Simulation summary

Mg₂HfGa₅ (space group C2/m), Si substitutional on Ga (next to 8 Ga and 4 Hf), 1 in 20
functional: LDA (VWN)
remark: doubtful
DOS near E_F (about ±0.4 eV): 0.379 states/eV per atom

Fe₂Co₃PtNi₂ (space group Cmmm)
functional: DFT-r2SCAN
formation energy: -0.13 eV atom⁻¹